Crystal & Space group & Case & Method & Remark & Result \\
\hline
Pt substituting for Si, plus added H, near the SiO$_{2}$/Si(001) interface in structural model 3 & - & at a depth of 3.4 Å in the Si from interface 1 & HSE & one site in one model & net spin moment (charge state -2) 1 μB; largest Hirshfeld spin of one atom, on Pt (charge state -2) 0.25 μB \\
clean GaAs(110) surface & - & surface Ga atom (bonded to H and 3 As; 0.1 Å below the adsorbate-free surface's top heavy atom) beside the adsorbed product of the step H2 → H* + H* (H2 dissociates at a bond to H), adsorbate coverage of 0.74 per nm² & HSE06 ΔSCF on r2SCAN+rVV10 geometries & its lab check passed, but had no case like this; its calibration, in a metal, may not carry over; the product may have lower forms & core-level Ga 2p3/2 binding energy (from the vacuum level of the adsorbate-free surface, calibrated to one measured line) 1121.59 eV \\
the aqueous cleavage of the Al-O bond of Al(OH)F(H2O)-OAl(OH)2(H2O) (a cluster model of Al2O3) by H3PO4 & - & 3 further explicit waters, etchant at 1 mol/L, a path on which the metal first binds the new group & ωB97M-V/C-PCM//B3LYP-D4 & this method missed its lab check; the metal has fewer neighbors than in many solids, so may react far more easily than its film; the metal may hold too few waters; ωB97M-V's barriers on metals are below measured ones; forms with a further bridge, which can be much lower, were left out & Gibbs energy barrier at 25 °C (largest rise from the reactants or any minimum reached first) 71.4 kJ/mol; log10 of the Eyring rate per bond in s⁻¹ (25 °C, 1 mol/L of etchant) 0.3 \\
amorphous oxide of Ga and Zn in the atomic ratio 5:1 & - & O atom (bonded to 3 Ga; 2.59 Å from the defect) at interstitial H (charge -1; as H on metal; nearest metals Ga at 1.6 Å, Ga at 1.7 Å, Ga at 2.8 Å, Ga at 3.0 Å and Ga at 3.1 Å) & LAK on r2SCAN geometries & such values missed their lab check; a learned potential made the glass; usually not the lowest form at this charge & quadrupole coupling C_Q of ¹⁷O 4.35 MHz \\
one Sn atom adsorbed on O-covered TiN(111) (1 ML O at the positions of the next N plane) & - & unreacted with the surface & r2SCAN+rVV10 & this method missed its lab check; an idealized termination & binding energy against the free atom (positive if bound) 2.98 eV \\
AlAs (F-43m) at a substitutional C doping level of 6.8×10²⁰ cm⁻³ (Al-site dopant fraction x = 3.12%) & - & neutral dopants arranged periodically, fixed undoped r2SCAN cell, without spin-orbit interaction & TASK on r2SCAN geometries & not checked against measurements & shift on doping of the lowest level into which the conduction band edge splits (majority spin) -0.059 eV; spectral weight of the lowest level into which the conduction band edge splits (majority spin) 91 %; shift on doping of the second-lowest level into which the conduction band edge splits (majority spin) 0.750 eV; spectral weight of the second-lowest level into which the conduction band edge splits (majority spin) 7 % \\
HfO$_{2}$:(Al,W) in the polar Pca2₁ phase, on 12.5% and 6.25% of cation sites respectively & - & zero stress, one Hf$_{26}$Al$_{4}$W$_{2}$O$_{64}$ special quasirandom structure (SQS) & r2SCAN+rVV10 & not checked against measurements & mean optical permittivity 4.70 \\
bare Si0.5Ge0.5(100), with buckled dimers (p(2×2)) & - & etch step (*Ge)(*GeCl)(*Si)SiCl → the surface without it + SiCl2(g) (SiCl2 leaving, with its neighbour's Cl; once the site has reacted with 1 Cl2), 1.22 nm² cell & RPBE//r2SCAN+rVV10 & r2SCAN+rVV10 missed its lab check on desorption; for the first to leave a perfect terrace; one random arrangement of the alloy & reaction energy (to the separated products) 2.99 eV \\
the reaction Cu(hfac)(vtms)* → Cu(vtms)* + hfac* on Al-terminated θ-CuAl2(001) precovered with 1.6 hfac per nm² & - & 1.83 nm² cell, hfac: hexafluoroacetylacetonate, vtms: vinyltrimethylsilane, SiC5H12 & rev-vdW-DF2 & this method missed its lab check on clean surfaces' barriers; the layer rearranges into a higher form than its reference, and a lower one may exist & energy of the transition state relative to the gas-phase reactant -1.50 eV \\
amorphous oxide of In and Ga in the atomic ratio 2:1 & - & O atom (bonded to 4 Ga; 3.72 Å from the defect) at interstitial H (charge +1; as a hydroxyl; nearest metals Ga at 2.4 Å, Ga at 2.4 Å, Ga at 2.4 Å, In at 2.8 Å and In at 2.9 Å) & LAK on r2SCAN geometries & such values missed their lab check; a learned potential made the glass & quadrupole coupling C_Q of ¹⁷O 1.54 MHz \\
gas-phase dissociative electron attachment e⁻ + Te(OH)(OtBu) → Te(OH) + OtBu⁻ & - & - & CCSD(T)//ωB97X-D3(BJ) & not checked against measurements & thermochemical threshold energy at 0 K 0.68 eV \\
amorphous oxide of In and Ga in the atomic ratio 1:5 & - & O atom (bonded to 1 In and 2 Ga at 1.79 to 2.34 Å), quenched structure 8, no defects & HSE06 on r2SCAN geometries & such values missed their lab check; a learned potential made the glass & quadrupole coupling C_Q of ¹⁷O 5.41 MHz \\
HfO$_{2}$:(Ca,Ta) in the polar Pca2₁ phase, on 3.12% and 6.25% of cation sites respectively & - & cell and ions relaxed to zero stress, single Hf$_{29}$Ta$_{2}$CaO$_{64}$ SQS cell, single-domain state, 1 along the long axis, 3 along P measured from the fluorite phase & r²SCAN & not checked against measurements & elastic constant C44 95 GPa; elastic constant C55 90 GPa; elastic constant C66 133 GPa \\
the aqueous cleavage of the Si-N bond of SiH(OH)2-NHSiH3 (a cluster model of silicon nitride) by OH⁻ with N(CH3)4⁺ & - & 3 further explicit waters, etchant at 1 mol/L, its parts already together, associative path & LC-ωPBE-D3(BJ)/SMD//B3LYP-D4 & this method missed its lab check; the change with temperature is unreliable; ωB97M-V's Si-N barriers are far below those from measured etch rates & log10 of the Eyring rate per bond in s⁻¹ (80 °C, 1 mol/L of preassociated etchant) 3.6 \\
amorphous oxide of In and Zn in the atomic ratio 2:1 & - & O atom (bonded to 2 In and 2 Zn; 2.98 Å from the defect) at interstitial H (charge -1; as a hydroxyl; nearest metals Zn at 2.4 Å, In at 2.5 Å, Zn at 2.8 Å, Zn at 2.8 Å and Zn at 2.9 Å) & r²SCAN & such values missed their lab check; a learned potential made the glass; it may ionize in a larger cell; metals trap two of the electrons, and in HSE06 such forms are almost never as stable as charge +1; includes a lasting rearrangement of the glass & quadrupole coupling C_Q of ¹⁷O 2.29 MHz; field-gradient asymmetry η 0.85 \\
HfO2/SiO2 on Si(001) & - & O atom (bonded to 1 Si at 1.69 Å and 2 Hf at 2.08 to 2.31 Å; 2.5 Å from the defect's centre; 0.2 Å into the amorphous SiO2 from the SiO2/HfO2 interface nearest the channel's upper face) at an O vacancy (charge 0; 2.1 Å into the amorphous SiO2 from the SiO2/HfO2 interface nearest the channel's upper face) in a stack & HSE06 ΔSCF & atoms' shifts narrowly missed their lab check; one small model of the interface & core-level O 1s binding-energy shift (relative to the same atom without the defect) -0.26 eV \\
adsorbate-free Si(111)-2×2 surface with adatoms & - & band of the Si-Ge stretch of GeH3 bonded to Si (mixed with the motion of the slab's own bonds; 2 modes per cell) at the reacting site after the step Ge2H6(g) → GeH3* + GeH3* (at an adatom and the nearest rest atom (bare Si and bare Si)), 1.5 nm² supercell & GGA-PBEsol & not checked against measurements; the product may have lower forms; less sure, as it couples to atoms that were held & infrared intensity (per cell, field normal to the surface) 3.8 km/mol \\
dissociation of adsorbed HCOOH into adsorbed COOH and H on Ir(111) at an EtCp precoverage of 1.9 nm⁻² & - & 1.61 nm² surface supercell & rev-vdW-DF2 & this method missed its lab check on clean surfaces' barriers; it binds differently on the clean surface; the clean surface's cell may differ in width & energy of the transition state less that on the clean surface, both relative to the gas 0.03 eV \\
Ga_Si near the Si$_{3}$N$_{4}$/GaN polar-face interfaces & - & 2.8 Å into the amorphous Si3N4 from interface 2, the N face, (000-1), of GaN against Si3N4, at a site bonded to 4 N & HSE & one site in one model; shallow levels aren't counted & stable charge with the Fermi level at the VBM of GaN 0.00 e; stable charge with the Fermi level at the CBM of GaN -1 e \\
wurtzite GaN & P63mc & interstitial Mo, charge +3, spin 3/2, about Cs symmetry & HSE & - & net spin on all the Ga atoms 0.18 electrons; net spin on all the Mo atoms 2.12 electrons; net spin on all the N atoms 0.70 electrons \\
breaking of the Si-N bond by H₂F₃⁻(aq) in SiN_x modeled as the cluster Si(OH)₃-NHSi(OH)₃ & - & with 3 extra explicit water molecules and 1 M etchant, via an associative route & r2SCAN-D4/SMD//B3LYP-D4 & this method missed its lab check & Gibbs energy of the reactant complex relative to the separated reactants (25 °C) -12.1 kJ/mol; Gibbs energy of the first transition state relative to the separated reactants (Si-F forms and H transfer, 25 °C) 25.5 kJ/mol; Gibbs energy of the intermediate relative to the separated reactants (adduct, 25 °C) -31.6 kJ/mol; Gibbs energy of the second transition state relative to the separated reactants (Si-N breaks and H transfer, 25 °C) -13.7 kJ/mol; Gibbs energy of the product complex relative to the separated reactants (25 °C) -73.7 kJ/mol \\
layered hexagonal (held flat) Zn0.67Mg0.33O with La on 4.17% of the cation sites and compensating vacancies on 2.08% of the cation sites & - & stress-free, one quasi-random Zn29Mg16La2O48 cell & r2SCAN+rVV10 & - & effective coordination number of Zn 4.5; mean bond length of Zn 2.034 Å; effective coordination number of Mg 4.7; mean bond length of Mg 2.030 Å; effective coordination number of La 4.9; mean bond length of La 2.307 Å \\
Co at the Σ7 (111) twist grain boundary in fcc Cu & - & substituting for Cu, 0.86 solute atoms per nm² & LDA + Landauer transport & the same calculation in r2SCAN missed its lab check on pure metals' clean boundaries; the solute hardly binds there; the solute's site lies off the boundary plane; the solute changed the boundary's structure; what a magnetic solute adds depends strongly on the functional; may not be converged & specific resistance of one spin channel alone (spin up) 0.229 fΩ m²; specific resistance of one spin channel alone (spin down) 0.491 fΩ m² \\
halite-structured ZnO with a cation-site Li occupancy of 4.17% and compensating oxygen vacancies making up 2.08% of the O sublattice & - & zero stress, one Zn$_{46}$Li$_{2}$O$_{47}$ special quasirandom structure (SQS) & r2SCAN+rVV10 & - & mean Bader charge of Zn 1.33 e; mean Bader charge of Li 0.90 e; mean Bader charge of O -1.34 e \\